Calculated properties

At the HSE06 level, monoclinic HfAg2Se3 (C2/m) (at 3 GPa) shows a calculated E_gap of 1.38 eV.
At the HSE06 level, orthorhombic LiSb3O4Br2 (Amm2) (+2% biaxial strain in the (100) plane) shows a calculated E_gap of 2.58 eV.
At the LDA level, Ga2Al6N4Sb3As (Cm) shows a calculated E_gap of 0.00 eV.
According to r2SCAN, cubic SnZnCa2 (Fm-3m) (on the lattice of Ca2HgSn) has a calculated E_gap of 0.00 eV.
According to GW (G0W0@PBE), C12O12Ru4S4 (I-43m) (at 3 GPa) has a calculated E_gap of 4.10 eV.
According to M06-SX, PbNb2O6 (Pmma) (on the lattice of BaNb2O6) has a calculated E_gap of 3.65 eV.
At the B3LYP level, SrS3 (Aea2) (+1.2% biaxial strain in the (001) plane) shows a calculated E_gap of 2.60 eV.
At the PBEsol level, hexagonal CuPtSr2 (P63/mmc) (-1.5% biaxial strain in the (0001) plane) shows a calculated E_gap of 0.00 eV.
According to DD-RSH-CAM, cubic Ag3SO4F (P-43m) has a calculated E_gap of 4.51 eV.
At the HISS level, rhombohedral Cu3Se2 (R32) (at 4 GPa) shows a calculated E_gap of 0.00 eV.
At the WC level, rhombohedral calcium zirconate (R-3c) shows a calculated E_gap of 3.89 eV.
According to PBEsol, rhombohedral YCaSe2 (R-3m) (+4.5% biaxial strain in the (0001) plane, other dimensions held) has a calculated E_gap of 0.00 eV.
At the HSE06 level, triclinic Al2Ga3InAs2Sb4 (P1) (P1 order with 43% unlike pairs) shows a calculated E_gap of 0.90 eV.
According to r2SCAN+SOC, trigonal PdFe5 (P-3m1) has a calculated E_gap of 0.00 eV.
At the HSE06 level, tetragonal HfOSe (P4/nmm) shows a calculated E_gap of 1.65 eV.
According to GW (G0W0@r2SCAN), rhombohedral ordered Mg0.25Hg0.75S (R3m) (on the lattice of MgCd3S4) has a calculated E_gap of 0.80 eV.
In the lab, Co2UGe2 (I4/mmm) shows a band gap of 0 eV (LT, ThCr2Si2 type, a metal, no gap). At the LDA level, tetragonal Co2UGe2 (I4/mmm) shows a calculated E_gap of 0.00 eV.
At the r2SCAN level, tetragonal PtBa2O2F2 (I4/mmm) (-1.2% biaxial strain in the (110) plane) shows a calculated E_gap of 0.00 eV.
At the SCAN0 level, trigonal ZrIn2Cl6 (P-31m) (at 1.5 GPa) shows a calculated E_gap of 3.52 eV.
According to rVV10, C6Cl2Sb2S4 (P21/c) has a calculated E_gap of 0.00 eV.
At the PBEsol level, ScTiPd6 (P4/mmm) shows a calculated E_gap of 0.00 eV.
At the HSE06+D3(BJ) level, VSe5 (Cmcm) (no spin) shows a calculated E_gap of 0.00 eV.
According to PBEsol, orthorhombic CoRu3NbHf3 (Amm2) (on the lattice of Ti3NbRu3Co) has a calculated E_gap of 0.00 eV.
According to PBEsol, monoclinic Mn2CaCs2Te4 (C2/m) (+2.4% biaxial strain in the (010) plane, other dimensions held) has a calculated E_gap of 1.07 eV.